Simulation summary

According to DFT-PBEsol, TiTaRuCo(110) surface (P4mm, #99) (4.3 Å film) has a work function Φ of 4.40 eV. According to PBE+D3(BJ), the neutral point defect Si_S in ordered Ge₀.₅Si₀.₅S₂ (I4̄, #82) (30-atom cell, from the pure elements) (remark: doubtful: it includes the strain energy of another functional's geometry) has a defect formation energy of 2.95 eV. According to DFT-PBEsol, L12 FeNi₃(111) surface (Pm3̄m, #221) (4.0 Å film) has a ⟨dNN⟩ of 2.386 Å, a z_max − z_min of the slab's atomic positions of 1.950 Å and a shortest interatomic distance of 2.386 Å. At the r²SCAN+D4 level, rhombohedral antimony(III) telluride (R3̄m, #166) shows an electron band mass of 0.12 m_0.